Calculated properties

[scalar-relativistic r²SCAN] isolated Sr⁰–Nb⁰ atom pair, lowest-energy state found, with respect to the isolated atoms (remark: not checked against measurements): interaction energy (0.3 Å apart) = 9646.0 eV, interaction energy (0.35 Å apart) = 6452.6 eV, interaction energy (0.4 Å apart) = 4548.3 eV, interaction energy (0.45 Å apart) = 3291.6 eV, interaction energy (0.5 Å apart) = 2349.5 eV, interaction energy (0.6 Å apart) = 1285.8 eV
[rev-vdW-DF2] NH₂NH adsorbed on (0001)-oriented ruthenium after prior adsorption of 1.3 C₅H₅ groups per nm², in-plane cell area 1.59 nm²: shortest bond from adsorbate N to surface Ru = 2.12 Å, N-H bond length within the adsorbate = 1.03 Å, N-N bond length within the adsorbate = 1.45 Å
[r²SCAN+rVV10] Si₃₆F₈O₆₈ model of FSG (SiOF) containing 7 atom % F, reaction Si-F + H2 → Si-H + HF of one molecule with one Si-F bond, at one 1.59 Å bond picked for a low transition state, with the attacked Si bonded to F at 1.59, O at 1.61, O at 1.61 and O at 1.61 Å, and the leaving F to 1 Si, at the transition state (remark: the glass is a bond-switching model): Bader charge of the attacked Si = 3.21 e, Bader charge of the leaving F = -0.78 e, Bader charge of the molecule's attacking H = -0.47 e, Bader charge of the transferred H = 0.45 e
[PBEsol on r²SCAN geometries] tantalum disilicide (P6₂22), Moᵢ migration (remark: not checked against measurements): migration barrier (in all three dimensions) = 1.10 eV, solution energy at the highest saddle (against bulk Mo) = 6.20 eV
[DFT-r2SCAN] amorphous In-Ga-Zn oxide (In:Ga:Zn = 3:1:2), In atom (bonded to 6 O at 2.08 to 2.43 Å), defect-free, quenched sample 7 (remark: such values missed their lab check, which had only other elements; a learned potential made the glass): quadrupole coupling C_Q of ¹¹⁵In = 250 MHz, field-gradient asymmetry η = 0.65
[DFT-r2SCAN] zincblende indium arsenide (remark: the host's gap nearly or wholly closes in this functional): on-site force constant of In (in any direction) = 8.2 eV/Å²
[RPBE + Boltzmann transport] H-phase Ti₂AlN (remark: the same calculation in r2SCAN missed its lab check): phonon-limited resistivity at 373 K (along a) = 24.8 μΩ cm, phonon-limited resistivity at 373 K (along c) = 34.2 μΩ cm, phonon-limited resistivity at 373 K (averaged over directions) = 27.3 μΩ cm
[DFT-r2SCAN] gold (Fm3̄m), W_Au at the (111) intrinsic stacking fault (remark: not checked against measurements): segregation energy (on the site nearest the fault plane, negative if bound) = 0.107 eV, segregation energy (on the lowest site near the fault, negative if bound) = 0.010 eV